Simulation summary

Li2Nb2Se3S (space group P3m1), +3% uniaxial strain along [11-20] / r²SCAN / calculated minimum direct energy gap 1.058 eV
ZnInGaSnN4 (space group Pm) / HSE06 / calculated minimum direct energy gap 0.714 eV
Ca2SSe (space group P4/mmm) / SCAN0 / calculated minimum direct energy gap 4.196 eV
MgGaAlO4 (space group Imma) / HSE06 / calculated minimum direct energy gap 5.829 eV
Hg2Zn2STe3 (space group Pm) / HSEsol / calculated minimum direct energy gap 0.174 eV
Ba2TlTaO6 (space group Fm-3m), [001] axis strained uniaxially by +1.6% / PBEsol / calculated minimum direct energy gap 2.676 eV
Hg3Zn2STe4 (space group Cm) / GW (G0W0 from r²SCAN) / calculated minimum direct energy gap 0.587 eV
Cs2Bi2O5 (space group P1), [100] axis strained uniaxially by -1.5% / BEEF-vdW / calculated minimum direct energy gap 1.567 eV
Au2BrI (space group P-421m), [110] axis strained uniaxially by -0.5% / HSE06+D3(BJ) / calculated minimum direct energy gap 2.676 eV / total energy per atom referenced to zero strain 0.040 meV per atom / stress along the uniaxial loading direction (positive for tension) -0.092 GPa
KRbCdSnCl6 (space group R3) / vdW-DF3-opt2 / calculated minimum direct energy gap 2.724 eV
MgLu2GeO6 (space group R3), lattice parameters set to MgIn2GeO6 values / HSE06 / calculated minimum direct energy gap 6.235 eV
zinc blende CuBr, external pressure of 2 GPa / HSE06 / calculated minimum direct energy gap 2.174 eV; vs lab value: CuBr (zincblende, F-43m) at ambient pressure: band gap = 3.1 eV (low-temperature data where available)
GaAlAs2 (space group I-42d), lattice parameters set to GaAlP2 values / HSE06 / calculated minimum direct energy gap 1.860 eV
Mg2LuNbO6 (space group R3) / r²SCAN+D3(BJ) / calculated minimum direct energy gap 4.247 eV
BaMgAg2Te2F2 (space group P4mm) / r²SCAN / calculated minimum direct energy gap 0.817 eV
AuAlS2 (space group Pccm) / DD-r²SCANH / calculated minimum direct energy gap 2.965 eV